DFT results

Calculations on Sn3SiO8 in R-3 with rigid-ion Morse (force field) (remark: without LO-TO splitting) yield a highest Γ-point phonon frequency of 826 cm^-1.
With PBEsol, we obtain for ordered Si$_{0.5}$Ge$_{0.25}$Sn$_{0.25}$ in P-4m2, #115 (+0.5% biaxial strain in the (110) plane) (remark: without LO-TO splitting) a highest Γ-point phonon frequency of 375 cm^-1.
Calculations on LiBiHf2O6 in P4/mmm with PBE (remark: without LO-TO splitting) yield a highest Γ-point phonon frequency of 773 cm^-1.
Calculations on ordered Ga$_{0.5}$Al$_{0.5}$P in P-4m2, #115 (+1% biaxial strain in the (001) plane) with MACE-MPA-0 (machine-learned potential) (remark: without LO-TO splitting) yield a highest Γ-point phonon frequency of 430 cm^-1.